When Ge2MoSi2W (Amm2, #38) is calculated with HSE (remark: doubtful: it includes the strain energy of another functional's geometry), the formation energy referenced to the Fmm2 phases of WGeSi and MoGeSi is -2.083 meV/atom.

We ran N12 on Mo5WGe6Si6 (Amm2) (remark: doubtful: it includes the strain energy of another functional's geometry) and found that its formation energy referenced to the Fmm2 phases of WGeSi and MoGeSi is -1.132 meV/atom.